Computed values

| crystal | system | method | remark | C_Q(¹⁷O) [MHz] |
|---|---|---|---|---|
| a-InGaZnO4 obtained at a quenching rate of 3 K ps⁻¹ | O atom (bonded to 2 In and 1 Ga; 2.87 Å from the defect) at an O vacancy (charge +2; the missing O was bonded to 2 Ga and 2 Zn; nearest metals Ga at 2.1 Å, Zn at 2.2 Å, Zn at 2.3 Å, Ga at 2.3 Å and In at 3.4 Å) | HSE06 on r2SCAN geometries | such values missed their lab check; a learned potential made the glass | 4.85 |